Computed values

Calculations on an isolated neutral Sr–Cd atom pair (for the lowest-energy unrestricted determinant found) with scalar-relativistic r2SCAN yield a total spin squared ⟨S²⟩ at an interatomic distance of 2.2 Å of 2.01, a total spin squared ⟨S²⟩ at an interatomic distance of 2.4 Å of 2.01, a total spin squared ⟨S²⟩ at an interatomic distance of 2.6 Å of 2.01, a total spin squared ⟨S²⟩ at an interatomic distance of 2.8 Å of 0.00, a total spin squared ⟨S²⟩ at an interatomic distance of 3 Å of 0.00 and a total spin squared ⟨S²⟩ at an interatomic distance of 3.25 Å of 0.00.

Calculations on ZrCl4 precursor or reactant on an unpassivated α-MoO3(010) surface (coverage 0.77 × 10¹⁴ cm⁻², molecular state) with r2SCAN+rVV10 (remark: not checked against measurements) yield an adsorption energy, defined as E(adsorbate/surface) − E(surface) − E(free adsorbate) of -0.62 eV.

Calculations on the gas-phase dissociative electron attachment e⁻ + ZnEt2(thf) → ZnEt(thf) + C2H5⁻ (thf: tetrahydrofuran) with ωB97M-V//ωB97X-D3(BJ) (remark: not checked against measurements) yield a thermochemical onset at 0 K of 3.19 eV.

Calculations on the reaction Al(N(CH3)2)* → Al* + N(CH3)2* on Al-terminated RuAl(100) with harmonic transition-state theory on RPBE//rev-vdW-DF2 yield a log10 of the forward rate constant in s⁻¹ at 200 °C of 4.9, a log10 of the forward rate constant in s⁻¹ at 300 °C of 6.4, a log10 of the forward rate constant in s⁻¹ at 400 °C of 7.4 and a 300 °C reverse rate constant per site at unit coverages, log10(k/s⁻¹) of 8.9.

With transition-state theory on optB88-vdW//r2SCAN+rVV10, we obtain for the reaction AlEt3 → AlEt2* + Et* (AlEt3 = triethylaluminium) at a full inhibitor layer of aniline (bound by aniline → C6H6N* + ½ H2; 2.0 per nm²) on pristine W(110) (1.48 nm² slab cell, gas phase at 10 Pa) (remark: not checked against measurements; with estimated vibrations) a common logarithm of the net per-site reaction rate in s⁻¹ at 150 °C, competition from other reactions ignored of 2.8, a common logarithm of the net per-site reaction rate in s⁻¹ at 250 °C, competition from other reactions ignored of 2.4 and a common logarithm of the net per-site reaction rate in s⁻¹ at 350 °C, competition from other reactions ignored of 2.0.

With LDA on r2SCAN+rVV10 geometries, we obtain for an isolated slab with 6 metal-atom layers built from bulk P42/nmc HfO2 in the (001) orientation (indexed in a 3.6 × 3.6 × 5.2 Å basis, double-sided H2O adsorption, 1 per side per 25 Å² cell) (remark: not checked against measurements) an energy of the parent bulk crystal relative to the bulk monoclinic (P21/c) phase of 114.6 meV per cation.

Calculations on wurtzite ZnO with Y on 8.33% of the cation sites and compensating vacancies on 4.17% of the cation sites (stress-free, one quasi-random Zn42Y4O48 cell) with r2SCAN+rVV10 (remark: the cell is held, and may deform if free) yield an average Born effective charge of Zn perpendicular to the c axis of 2.07 e, an average Born effective charge of Zn along the c axis of 2.11 e, an average Born effective charge of Y perpendicular to the c axis of 3.69 e, an average Born effective charge of Y along the c axis of 3.84 e, an average Born effective charge of O perpendicular to the c axis of -2.12 e and an average Born effective charge of O along the c axis of -2.17 e.

Calculations on an In atom (bonded to 6 O; 3.63 Å from the defect) at an O vacancy holding one H (charge -1; as H on metal; the missing O was bonded to 3 In and 1 Zn; nearest metals In at 2.1 Å, Zn at 2.3 Å, In at 2.5 Å, In at 2.8 Å and Ga at 3.0 Å) in am-InGaZnO4 with r2SCAN (remark: such values missed their lab check, which had only other elements; a learned potential made the glass; it may ionize in a larger cell; metals trap two of the electrons, and in HSE06 such forms are almost never as stable as charge +1; includes a lasting rearrangement of the glass) yield a quadrupole coupling constant C_Q of ¹¹⁵In of 222 MHz and an asymmetry parameter η of the electric field gradient tensor of 0.49.

With r2SCAN+rVV10, we obtain for tetragonal (P42/nmc) Hf0.5Zr0.5O2 with uncompensated vacancies on 1.56% of the O sites (clamped to the polar phase's (001) plane at 0% biaxial strain, in its own lowest orientation, one quasi-random Hf16Zr16O63 cell) a Hf effective coordination number of 6.4, a mean bond distance of Hf to its bonded neighbours of 2.133 Å, a Zr effective coordination number of 6.3, a mean bond distance of Zr to its bonded neighbours of 2.148 Å, an O effective coordination number of 3.2 and a mean bond distance of O to its bonded neighbours of 2.140 Å.

Calculations on SiH2Cl2 on amorphous SiO2 with 2.1 trimethylsiloxy (OSiMe3) and 2.1 OH groups per nm² (coverage 0.69 × 10¹⁴ cm⁻², molecular state) with r2SCAN+rVV10 (remark: distant slab atoms move, so it may depend on the cell's size; one small patch, and a learned potential made the glass; the surface is metastable, as it has a lower form) yield a q_ads (Bader, net) of 0.00 e and an adsorbate-induced shift of the vacuum level of 0.26 eV.

With r2SCAN, we obtain for Zr-doped polar orthorhombic (Pca2_1) HfO2 with Zr on 50% of cation sites, the dopants filling adjacent cation planes normal to the polar phase's c axis in turn (zero stress, Hf16Zr16O64 supercell, homogeneous polarization switching via the tetragonal phase) (remark: the same calculation in r2SCAN+rVV10 missed its lab check; real films switch at far lower fields) an E_c,int from the path's maximum slope, forward direction of 14.0 MV/cm and an intrinsic coercive field from the maximum slope of the switching path, backward of 14.1 MV/cm.

With r2SCAN, we obtain for Ru on Ti's site in amorphous Ti38B25N37 (mean over sites) (remark: not checked against measurements; a learned potential made the glass; the electronic state varies in some hops; sites were chosen for an easy hop of the host's atom) a ΔE‡ for the hop into a neighboring Ti vacancy of 2.04 eV.

Calculations on the gas-phase oxidative addition Ir(acac)(cod) + H2 → IrH2(acac)(cod) (acac: acetylacetonate, cod: 1,5-cyclooctadiene) with PBE0-D3(BJ)//ωB97X-D3(BJ) (remark: the same calculation in ωB97M-V missed its lab check on transition metals' reaction enthalpies) yield an enthalpy of reaction at 298 K of 0.2 kJ mol⁻¹.

With LC-ωPBE + transition-state theory with a kT/h prefactor, we obtain for a Si_3≡C• defect near the interface of SiO2 on the polar faces of 4H-SiC (0.8 Å into the 4H-SiC from interface 2, the C face, (000-1), of 4H-SiC against SiO2, total charge 0, reaction: C• + HF → C-F + H) (remark: one path at one site in one model; not checked against measurements) a log₁₀ of the forward reaction rate (s⁻¹) including zero-point energy at 125 °C of -23.0, a log₁₀ of the forward reaction rate (s⁻¹) including zero-point energy at 400 °C of -8.1, a log10 of the backward rate constant in s⁻¹, including ZPE correction, at 125 °C of -2.4 and a log10 of the backward rate constant in s⁻¹, including ZPE correction, at 400 °C of 4.1.

With scalar-relativistic r2SCAN, we obtain for an isolated neutral Ge–Rb atom pair (energetically lowest electronic state obtained) a highest occupied orbital eigenvalue ε_H at 0.7 Å of -2.84 eV, a highest occupied orbital eigenvalue ε_H at 0.8 Å of -2.76 eV, a highest occupied orbital eigenvalue ε_H at 0.9 Å of -2.81 eV, a highest occupied orbital eigenvalue ε_H at 1 Å of -2.87 eV, a highest occupied orbital eigenvalue ε_H at 1.1 Å of -2.90 eV and a highest occupied orbital eigenvalue ε_H at 1.2 Å of -2.92 eV.

Calculations on the vacancy-vacancy pair (V_O–V_O) in sinoite (disilicon dinitride oxide) (q = 0) with r2SCAN (remark: such values missed their lab check) yield an initial-state N 1s core-level binding-energy shift relative to the perfect crystal, averaged over 2 atoms 2.0 Å from the defect center of 0.18 eV, an initial-state N 1s core-level binding-energy shift relative to the perfect crystal, averaged over 2 atoms 2.6 Å from the defect center of 0.11 eV, a N 1s XPS binding energy shift from the pristine host (initial-state approximation, one atom 3.1 Å away from the defect center) of 0.16 eV, a N 1s XPS binding energy shift from the pristine host (initial-state approximation, one atom 3.2 Å away from the defect center) of 0.16 eV, an initial-state N 1s core-level binding-energy shift relative to the perfect crystal, averaged over 2 atoms 3.5 Å from the defect center of 0.17 eV and an initial-state N 1s core-level binding-energy shift relative to the perfect crystal, averaged over 2 atoms 3.7 Å from the defect center of 0.10 eV.